Within HSE06 hybrid DFT, Os_{Al} in aluminum nitride (AlN) (charge +3, spin 1, about C3v symmetry, nucleus: Al with 4 N at 1.84 to 2.03 Å, 3.1 Å from the atom with the most spin, mean of 3 alike) is found to have a ²⁷Al quadrupolar coupling constant of 15.2 MHz, an asymmetry parameter η of 0.31, an integrated spin magnetization in the atom's Voronoi volume of 0.012 electrons, a PAW-sphere s spin population of the atom of 0.002 electrons, a l = 1 component of the spin population in the atom's PAW sphere of 0.006 electrons and an integrated d spin density inside the atomic PAW sphere of 0.003 electrons.